r2SCAN+rVV10 run on amorphous SiO2 dried to 1.4 free OH per nm², with strained Si atoms exposed, reaction SiMe3(NMe2) → SiMe3* + NMe2* (opening one of the surface's Si-O bonds; SiMe3(NMe2) = (dimethylamino)trimethylsilane), 1.45 nm² cell (remark: an unconfirmed saddle; one patch of a glass that a learned potential made; the slab has a lower form) finished: QTAIM charge of the reacting O atom at the transition state = -1.63 e, QTAIM charge of the reacting N atom at the transition state = -1.58 e
r2SCAN+rVV10 run on a-Al2O3 with a surface OH coverage of 7.2 per nm², reaction MoF6 → MoF5* + F* at a full inhibitor layer of ethanol (bound by EtOH + OH* → C2H5O* + H2O; 5.4 per nm²), less one molecule per cell,, 1.11 nm² cell (remark: one patch of a glass that a learned potential made; the slab has a lower form) finished: QTAIM charge of the reacting O atom at the transition state = -1.36 e, QTAIM charge of the reacting Al atom at the transition state = 2.60 e, QTAIM charge of the reacting Mo atom at the transition state = 3.10 e, QTAIM charge of the reacting F atom at the transition state = -0.86 e
r2SCAN+rVV10 run on amorphous HfO2 with 6.7 OH per nm², reaction HfCl4 → HfCl3* + Cl* at a full inhibitor layer of methanesulfonic acid (bound by MeSO3H + OH* → CH3SO3* + H2O; 4.2 per nm²), less one molecule per cell,, 1.19 nm² cell (remark: one patch of a glass that a learned potential made; the reference layer relaxed to a lower form) finished: QTAIM charge of the reacting O atom at the transition state = -1.32 e, QTAIM charge of the reacting Cl atom at the transition state = -0.70 e